Q: What does HSE06 give for LaAlGe2 (P-3m1)?
A: The electronic density of states near the Fermi level (within about 0.4 eV) is 0.292 states/eV per atom, the GH is 31.45 GPa, the Hill-averaged Young's modulus is 82.23 GPa, the single-crystal elastic constant C11 is 106.6 GPa, the single-crystal elastic constant C12 is 61.00 GPa and the single-crystal elastic constant C13 is 46.20 GPa.

Q: What does LDA give for the (110) surface plane of Ta4WMo (P4/mmm) (6.8 Å thin film)?
A: The electronic density of states near the Fermi level (within about 0.2 eV) is 1.090 states/eV per atom.